{"formula": "γ-indium monoselenide", "case": "arsenic at an interstitial site (As_{i})", "xc": "DD-RSH-CAM", "nearest-neighbour As–Se distance, charge state +1 [Å]": 2.45, "nearest-neighbour As–In distance, charge state 0 [Å]": 2.54, "nearest-neighbour As–In distance, charge state -1 [Å]": 2.51}
{"formula": "zinc-blende ZnSe", "sg": "F-43m", "case": "substitutional arsenic on the zinc site (AsZn)", "xc": "HSE06", "nearest-neighbour As–Se distance, charge state +2 [Å]": 2.47, "off-center distance of the As dopant, charge state +2 [Å]": 0.03, "nearest-neighbour As–Se distance, charge state +1 [Å]": 2.50, "off-center distance of the As dopant, charge state +1 [Å]": 0.11, "nearest-neighbour As–Se distance, charge state 0 [Å]": 2.51, "off-center distance of the As dopant, charge state 0 [Å]": 0.81}
{"formula": "2H-molybdenum diselenide", "case": "arsenic at an interstitial site (As_{i})", "xc": "HSE06", "nearest-neighbour As–Se distance, charge state +3 [Å]": 2.57, "nearest-neighbour As–Se distance, charge state +2 [Å]": 2.57, "nearest-neighbour As–Se distance, charge state 0 [Å]": 2.18, "nearest-neighbour As–Se distance, charge state -1 [Å]": 2.17}